Simulation summary

Within HSE03, Sr2ScNbO6 [P21/c] is found to have a theoretical band-gap energy of 4.37 eV.
Within DFT-r2SCAN, CsBeF3 [P212121] is found to have a formation energy of -3.39 eV atom⁻¹.
the ScMoO₂ (11-20) surface [#166] (6.0 Å thick layer) was studied in DFT-PBEsol, where its ionization energy equals 1.91 eV.
Within r2SCAN+D3(BJ), an atomically thin sheet of HfZrS₂Se₂ [#12] (N = 2 layers) is found to have a cleaving energy of 0.35 J m⁻².